{"formula": "Rh₄W", "sg": "#139", "xc": "DFT (PBEsol)", "lowest optical phonon at the zone centre (negative if imaginary) [cm⁻¹]": 98.89}
{"formula": "ReBa₂H₇", "sg": "#8", "xc": "vdW-DF3-opt2", "hole mass (harmonic mean over directions) [m_e]": 3.076}
{"formula": "ZnSr₂Te₂F₂", "sg": "#115", "case": "(100)-plane biaxial strain: +3.6%, cell clamped out of plane", "xc": "DFT-LDA", "energy relative to the unstrained cell [meV/atom]": 21.90, "mean in-plane stress, positive in tension [GPa]": 3.966}
{"formula": "IrRbSe₂", "sg": "#164", "xc": "HSE06 hybrid DFT", "calculated band gap [eV]": 2.01}
{"formula": "LiScNiGe", "sg": "F-43m", "xc": "DFT (PBEsol)", "bulk modulus [GPa]": 111}
{"formula": "Pb₃Sn₂Se₆", "sg": "#5", "xc": "DFT (PBEsol)", "formation energy [eV/atom]": -0.43}
{"formula": "BaCu2HfS4", "sg": "I222", "case": "+2.4% uniaxial strain along [100]", "xc": "DFT (PBEsol)", "volume [Å³/atom]": 22.8}
{"formula": "B11 AuTi", "xc": "DFT (PBEsol)", "bulk modulus [GPa]": 162}